formula & space group & case & functional & remark & result \\
\hline
zinc blende GeSi & - & sheared by +1.12% between the [110] and [001] axes & DFT (r2SCAN) & - & energy relative to the unstrained cell 0.627 meV/atom; shear stress 0.850 GPa \\
L10 CuNi & P4/mmm & +2% uniaxial strain along [100] & DFT (PBEsol) & - & energy relative to the unstrained cell 2.481 meV/atom; uniaxial stress, positive in tension 3.244 GPa \\
tungsten molybdenum oxide (W$_2$MoO$_9$) & No. 65 & (001) plane strained biaxially by -2% & PET-MAD-S 1.6 (machine-learned potential) & - & energy relative to the unstrained cell 17.96 meV/atom; mean in-plane stress, positive in tension -9.916 GPa \\
cubic GaN & - & +3% (001) biaxial strain, out-of-plane dimension fixed & PET-MAD-S 1.6 (machine-learned potential) & - & energy relative to the unstrained cell 25.23 meV/atom; mean in-plane stress, positive in tension 11.11 GPa \\
MnP-type FeP & No. 62 & (001) plane strained biaxially by -0.5% & PET-OMat-S (machine-learned potential) & - & energy relative to the unstrained cell 0.703 meV/atom; mean in-plane stress, positive in tension -2.000 GPa \\
calcium magnesium chloride (CaMgCl$_4$) & No. 12 & uniaxial strain ∥ [010]: +2% & r2SCAN0 & doubtful: it includes the strain energy of another functional's geometry & energy relative to the unstrained cell 0.876 meV/atom \\
GeSc$_2$Se$_2$Te$_2$ & No. 119 & (001) plane strained biaxially by +0.75% & MACE-MPA-0 (machine-learned potential) & - & energy relative to the unstrained cell 1.242 meV/atom; mean in-plane stress, positive in tension 0.976 GPa \\
molybdenum sulfide (MoS$_2$) & - & sheet, +1% in-plane uniaxial strain perpendicular to the shortest lattice vector & REBO (force field) & - & energy relative to the unstrained cell 1.266 meV/atom; uniaxial stress, positive in tension 1.401 N/m \\
Sc6InN7 & R-3m & -1% biaxial strain in the (0001) plane & SevenNet-0 (machine-learned potential) & - & energy relative to the unstrained cell 2.630 meV/atom; mean in-plane stress, positive in tension -3.629 GPa \\
Li2TaNbO6 & R-3 & +2% biaxial strain in the (0001) plane, other dimensions held & PET-OMat-S (machine-learned potential) & - & energy relative to the unstrained cell 7.710 meV/atom; mean in-plane stress, positive in tension 5.392 GPa \\
Ge$_3$Si & No. 156 & -2.25% (0001) biaxial strain, out-of-plane dimension fixed & Tersoff (force field) & - & energy relative to the unstrained cell 15.18 meV/atom; mean in-plane stress, positive in tension -5.166 GPa \\
Al$_4$As$_2$In$_3$P$_5$ & No. 8 & sheared by +2.4% between the [001] and [010] axes & DFT (PBE) & - & energy relative to the unstrained cell 1.955 meV/atom; shear stress 1.099 GPa \\